{"formula": "PbB2GeO6", "sg": "R-3", "xc": "PBE", "reciprocal of the direction-averaged inverse hole effective mass [m_e]": 1.914}
{"formula": "RbLaO2", "sg": "No. 166", "xc": "MS2", "reciprocal of the direction-averaged inverse hole effective mass [m_e]": 1.171}
{"formula": "GeSi4C5", "sg": "P3m1", "case": "on the lattice of SnSi4C5", "xc": "GFN1-xTB (tight binding)", "reciprocal of the direction-averaged inverse hole effective mass [m_e]": 0.837}
{"formula": "GaAlAs2", "sg": "No. 156", "xc": "PBE+D4", "reciprocal of the direction-averaged inverse hole effective mass [m_e]": 0.137}